Calculated properties

Task: estimate the r2SCAN result for a Zn atom (bonded to 4 O; 3.47 Å from the defect) at an O vacancy holding two H (charge +2; as one H on metal and a hydroxyl; the missing O was bonded to 2 In, 1 Ga and 1 Zn; nearest metals Ga at 1.7 Å, Zn at 2.0 Å, In at 2.6 Å, In at 2.9 Å and Ga at 3.1 Å) in InGaZnO₄ (amorphous, low density, 5.53 g/cm³) (remark: such values missed their lab check; a learned potential made the glass; the sign means little, as η is near 1).
Answer: ⁶⁷Zn quadrupole coupling constant (C_Q) 21.8 MHz and η_Q 0.95